DFT results

| Crystal | Symmetry | Theory | Calculated E_gap [eV] |
|---|---|---|---|
| K2GeBr3Cl2I | Cm, No. 8 | r2SCAN | 1.18 |